Computed values

Calculations on AgAuO2 (silver gold oxide) [P21/c] with DFT-HSE06 yield a magnetic moment per atom of 0.00 μB per atom.

Calculations on La4As3Te [Cmmm] with DFT-r2SCAN yield a magnetic moment per atom of 0.00 μB per atom.

Calculations on MoB2O6 [Cm] with r2SCAN+rVV10 yield a total (electronic + ionic) dielectric constant of 6.1.

Calculations on MoPtGe [Pnma] with r2SCAN, for the best-conducting or the mean polarisation yield a lowest plasmon excitation energy (polarization-averaged or polarized along the best-conducting direction) of 22.72 eV.